According to PBE, intermetallic Fe₆PtNi₅ (P4/mmm, #123) (under uniaxial strain of +1.6% in the [110] direction) has a density of states within about 0.4 eV of the Fermi level of 0.802 states/eV per atom, a spin polarisation near the Fermi level of -52.51 %, a largest spin moment on one atom of 2.722 μB, an energy relative to the unstrained cell of 1.288 meV/atom and a uniaxial stress, positive in tension of 2.197 GPa.